First-principles data

Y3Rh2AgIn3 (P-62m) by r²SCAN -> K_0 95 GPa
NiPdTe3 (No. 36) by r²SCAN -> interband contribution to ε_2 at 3 eV 9.6, interband contribution to ε_2 at 5 eV 5.3